DFT results

## Zr3MoAl2N2 (#156)
PET-OMat-S (machine-learned potential) results
average volume per atom: 15.7 Å³/atom

## Ni5AlSe2 (#139), freestanding sheet, layer count 2
LDA results
WF: 4.71 eV

## SrLaAgS2Te (#63), neutral tellurium self-interstitial (Te_i), relative to the pure elements, supercell of 36 atoms
r2SCAN+rVV10 results
defect formation energy: 1.09 eV

## ordered Mg0.625Cd0.125Hg0.25Se (#8)
r²SCAN results
formation energy from the elements: -1.07 eV atom⁻¹

## Rh5PtNi2 (I4/mmm)
r²SCAN results
density of states within about 0.4 eV of the Fermi energy: 1.094 states/eV per atom
spin polarisation of the electronic states near the Fermi level: -30.87 %
maximum local spin moment: 1.008 μ_B

## Y3RhAgPdGa3 (#174)
GGA-PBEsol results
calculated band gap: 0.00 eV

## ordered Cd0.5Hg0.5Te, freestanding sheet
vdW-DF2 results
IP: 5.78 eV

## RuPt (#12), zinc substituting for platinum (Zn_Pt), 1 out of 18
HSE06 results
density of states within about 0.4 eV of the Fermi energy: 0.706 states/eV per atom

## InBN2 (I-42d), (110) surface, 7.9 Å film
HSEsol results
IP: 5.60 eV

## RbY2TlS4 (P-6m2), (11-20) surface, 10.0 Å film
r2SCAN+SOC results
remark: doubtful: it includes the strain energy of another functional's geometry
E_surf: 0.67 J/m^2

## AcZn2PN4 (#121), carbon substituting for nitrogen (C_N), 1 out of 16
HISS results
calculated electronic gap between occupied and empty levels: 1.948 eV
total magnetization of the cell: 1 μ_B
maximum local spin moment: 0.449 μ_B

## NbW3S3Se5 (#8)
HSE06+D3(BJ) results
density of states within about 0.4 eV of the Fermi energy: 0.223 states/eV per atom

## Ni2Se3 (#148)
optB88-vdW results
density of states within about 0.4 eV of the Fermi energy: 0.582 states/eV per atom

## (110) FePt4Ni4 surface (#139), 11.1 Å thick
GGA-PBEsol results
E_surf: 2.21 J/m^2

## germanium ditelluride (#122), indium substituting for germanium (In_Ge), 6.25% In doping
GGA-PBEsol results
calculated electronic gap between occupied and empty levels: 0.000 eV

## ordered Sb8Te0.5Se2.5 (#10)
rev-vdW-DF2 results
average volume per atom: 29.7 Å³/atom

## ordered Ga0.625Al0.375N (#160), boron substituting for gallium (B_Ga) (site 4 of 5), 20% B doping
GW (G₀W₀@r2SCAN) results
calculated width of the largest electronic gap close to E_F: 3.522 eV
calculated electronic gap between occupied and empty levels: 3.522 eV

## (100) Sr3Mg2Zn7 surface (#12), 14.0 Å thick
r2SCAN+SOC results
calculated band gap: 0.00 eV

## ordered PtSe1.8Te0.2 (#1), neutral platinum vacancy (V_Pt) (site 2 of 5), relative to the pure elements, supercell of 30 atoms
r²SCAN results
remark: doubtful: it includes the strain energy of another functional's geometry
defect formation energy: 3.02 eV

## Li3CuCl4 (#160)
GGA-PBEsol results
formation energy from the elements: -1.50 eV atom⁻¹

## Hg3As2Cl2 (#2), sulfur substituting for arsenic (S_As), 1 out of 10
HSE06+D3(BJ) results
calculated electronic gap between occupied and empty levels: 0.000 eV

## Hf2ZrSe4Te2 (#8), freestanding sheet, 1-layer slab
HSE06+D3 results
calculated band gap: 0.58 eV

## (110) MoRh2Al surface (#123), 9.9 Å thick
r²SCAN results
mean NN distance: 2.545 angstrom
z_max − z_min of the slab's atomic positions: 8.404 angstrom
closest atom–atom distance: 2.470 angstrom

## YScAgCu (#99), neutral silver-on-yttrium antisite defect (Ag_Y), calculated in a cell of 32 atoms
r2SCAN+SOC results
density of states within about 0.4 eV of the Fermi energy: 0.700 states/eV per atom